Calculated properties

Crystal & Space group & System & Functional & Remark & Result \\
\hline
cubic ordered Ga$_{0.75}$Al$_{0.25}$P & P$\bar{4}$3m & Mo$_{Ga}$, chemically ordered alloy & DD-RSH-CAM & less sure for a partly filled d or f shell & trap level E$_{t}$ − E$_{v}$ (+1/0) 1.18 eV; trap depth E$_{c}$ − E$_{t}$ (+1/0) 1.20 eV; trap level E$_{t}$ − E$_{v}$ (0/-1) 1.81 eV; trap depth E$_{c}$ − E$_{t}$ (0/-1) 0.57 eV \\
hydroxylated m-HfO$_{2}$($\bar{1}$11) (2.3 terminal OH and 2.3 μ-OH per nm²) & - & band of the bend of OH bonded to Al and Hf (mixed with the Al-C stretch of CH3 bonded to Al and Hf; the lower in wavenumber of 2 such; one mode per cell) at the reacting site after the step O-H* + AlMe3 → O-AlMe2* + CH4, cell covering 1.3 square nanometres & r2SCAN+rVV10 & the product may have lower forms & contrib. of named motion to band 55 % \\